| compound | space group | case | theory | remark | result | experiment |
|---|---|---|---|---|---|---|
| Ba₂CdSiF₂ | P6₃/mmc, no. 194 | - | r2SCAN+rVV10 | - | incompressibility 51 GPa | - |
| TiO₂(112) (I4₁/amd)/Si(100) heterostructure | - | - | r2SCAN+rVV10 with HSE06 band edges | - | valence band offset Ev(TiO₂) − Ev(Si) -3.38 eV; conduction band offset Ec(TiO₂) − Ec(Si) -0.901 eV | the interface of Si with TiO2 (amorphous): conduction band offset = 0.1 eV (TiO2's edge is the higher, film); the interface of Si with TiO2 (anatase): valence band offset = 1 eV (Si's edge is the higher, film, amorphous interfacial layer present, temperature-dependent leakage current) |
| IrO₂(110) on top of BaF₂(111), lattice match 2 | - | - | r2SCAN+rVV10 with HSE06 band edges | this method failed a lab check: a barrier's change between two metals on one substrate | φBn 4.61 eV; φBp 4.23 eV | - |
| SrBeSi₂N₄ | P6̄2c, no. 190 | - | hybrid DFT (HSE06) | - | theoretical bandgap 4.21 eV | - |
| MgCl₂(0001)/CoF₂(100) heterostructure | - | - | r2SCAN+rVV10 with HSE06 band edges | - | valence band offset Ev(MgCl₂) − Ev(CoF₂) -1.14 eV; conduction band offset Ec(MgCl₂) − Ec(CoF₂) 0.898 eV | - |
| MgBr₂(0001)/ZnO(0001)A heterostructure | - | - | r2SCAN+rVV10 with HSE06 band edges | - | valence band offset Ev(MgBr₂) − Ev(ZnO) 0.579 eV; conduction band offset Ec(MgBr₂) − Ec(ZnO) 3.52 eV | - |
| I4/mcm TiSb2(101) on I41/amd ScVO4(101) | - | - | r2SCAN+rVV10 with HSE06 band edges | this method failed a lab check: a barrier's change between two metals on one substrate | φBn 0.347 eV; φBp 3.79 eV | - |
| InAs/AlAs0.1875Sb0.8125 on InP(001) | - | - | HSE06 + SOC | - | conduction band offset Ec(AlAs₀.₁₈₇₅Sb₀.₈₁₂₅) − Ec(InAs) 1.04 eV; valence band offset Ev(InAs) − Ev(AlAs₀.₁₈₇₅Sb₀.₈₁₂₅) -0.160 eV; theoretical energy gap of InAs 0.319 eV; theoretical energy gap of AlAs₀.₁₈₇₅Sb₀.₈₁₂₅ 1.20 eV | - |
| Hf₃AlN(001) on a cubic C(111) substrate | - | - | r2SCAN+rVV10 | - | shortest nearest-neighbour distance across the interface 1.99 angstrom | - |
| SnS₂(0001) on a SrSiO₃(101̄) substrate | - | - | r2SCAN+rVV10 | - | ideal work of separation 0.263 J/m²; shortest nearest-neighbour distance across the interface 2.75 angstrom; dipole potential step across the interface 0.139 eV | - |
| In₂O₃(110) on a CuBS₂(101) substrate | - | - | r2SCAN+rVV10 | - | ideal work of separation 1.50 J/m²; shortest nearest-neighbour distance across the interface 1.31 angstrom; dipole potential step across the interface -1.02 eV | - |
| Fddd RuGa2(001) on F-43m ZnSe(111)A | - | - | r2SCAN+rVV10 with HSE06 band edges | - | valence band offset Ev(RuGa₂) − Ev(ZnSe) 1.25 eV | - |
| Ru(0001) on a CaF₂(111) substrate | - | - | r2SCAN+rVV10 | - | shortest nearest-neighbour distance across the interface 2.26 angstrom; dipole potential step across the interface 1.40 eV | - |
| TiN(100) on a zinc-blende BN(100) substrate, lattice match 2 | - | - | r2SCAN+rVV10 | - | shortest nearest-neighbour distance across the interface 1.92 angstrom; dipole potential step across the interface -4.24 eV | - |
| CuBr(110) on a cubic PbTiO₃(110) substrate | - | - | r2SCAN+rVV10 | - | shortest nearest-neighbour distance across the interface 1.92 angstrom; dipole potential step across the interface 1.33 eV | - |
| C2221 Y3TaO7(010) on Pca21 HfO2(100) | - | - | r2SCAN+rVV10 | - | ideal work of separation 1.94 J/m²; shortest nearest-neighbour distance across the interface 2.09 angstrom; dipole potential step across the interface -0.175 eV | - |
| BaS₃(001) on a GdNbO₄(110) substrate | - | - | r2SCAN+rVV10 | - | ideal work of separation 0.599 J/m²; shortest nearest-neighbour distance across the interface 2.57 angstrom; dipole potential step across the interface 1.84 eV | - |
| Ti2N2S | P-3m1 | no spin | vdW-DF-cx | - | formation energy from the elements -1.54 eV per atom | - |
| GaP(110) on a ScAlN₂(110) [wurtzite (10-10)] substrate | - | - | r2SCAN+rVV10 | - | ideal work of separation 1.17 J/m²; shortest nearest-neighbour distance across the interface 1.74 angstrom; dipole potential step across the interface 2.10 eV | - |
| Xe(111)/Ca₂SnO₄(010) heterostructure | - | - | r2SCAN+rVV10 with HSE06 band edges | - | valence band offset Ev(Xe) − Ev(Ca₂SnO₄) -2.03 eV; conduction band offset Ec(Xe) − Ec(Ca₂SnO₄) 0.463 eV | - |
| Fm-3m NbC(100) on Pm-3n W(100) | - | - | r2SCAN+rVV10 | - | ideal work of separation 3.95 J/m²; shortest nearest-neighbour distance across the interface 2.22 angstrom; CPD -1.46 eV | - |
| R-3 Zn2SiO4(11-20) on Fm-3m PbTe(100) | - | - | r2SCAN+rVV10 | - | ideal work of separation 0.770 J/m²; shortest nearest-neighbour distance across the interface 2.16 angstrom; dipole potential step across the interface 1.64 eV | - |
| Y₃Ge₄(001) on a SrO(100) substrate | - | - | r2SCAN+rVV10 | - | shortest nearest-neighbour distance across the interface 2.21 angstrom; dipole potential step across the interface 1.98 eV | - |
| Mg₅Al₂Te₈ | I4̄m2, no. 119 | - | r2SCAN+rVV10 | - | formation energy from the elements -0.84 eV per atom | - |
| TaW3C4 | P-6m2 | - | DFT (r2SCAN) | - | relative mass increase Δm/m0 for the first Ni uptake step 3.8 % | - |
| GaAs₁₋ₓSbₓ (x = 0.9375)/InₓAl₁₋ₓAs (x = 0.75), coherently strained to (110)-oriented InP | - | - | HSE06 + SOC | - | conduction band offset Ec(In₀.₇₅Al₀.₂₅As) − Ec(GaAs₀.₀₆₂₅Sb₀.₉₃₇₅) -0.415 eV; valence band offset Ev(GaAs₀.₀₆₂₅Sb₀.₉₃₇₅) − Ev(In₀.₇₅Al₀.₂₅As) 0.887 eV; theoretical energy gap of GaAs₀.₀₆₂₅Sb₀.₉₃₇₅ 0.428 eV; theoretical energy gap of In₀.₇₅Al₀.₂₅As 0.900 eV | - |
| Er2Ir6B | Fm-3m | partner: Cu(001) | r2SCAN+rVV10 | - | work of adhesion to Cu(001) (r2SCAN+rVV10) 3.90 J/m²; adhesion-to-cohesion ratio for contact with copper (001) at the r²SCAN-rVV10 level 0.95 | - |
| Th(110) on top of AlN(112̄0), lattice match 3 | - | - | r2SCAN+rVV10 with HSE06 band edges | this method failed a lab check: a barrier's change between two metals on one substrate | φBn 2.45 eV; φBp 3.19 eV | - |
| MgCl₂(0001) on a hexagonal MoS₂(0001) substrate, lattice match 2 | - | - | r2SCAN+rVV10 | - | ideal work of separation 0.223 J/m²; shortest nearest-neighbour distance across the interface 3.43 angstrom; dipole potential step across the interface -0.0422 eV | - |
| Tl on BeTe(110) | - | - | DFT (r2SCAN) | - | interface energy 0.189 J/m² | - |
| monolayer BiOCl on Ti3C2Cl2 | - | - | r2SCAN+rVV10 with HSE06 band edges | this method failed a lab check: a barrier's change between two contacts, against spectra | φBp 3.58 eV | - |
| LaH₂(111) on a SrF₂(111) substrate | - | - | r2SCAN+rVV10 | this method failed a lab check: work of separation | ideal work of separation 1.09 J/m² | - |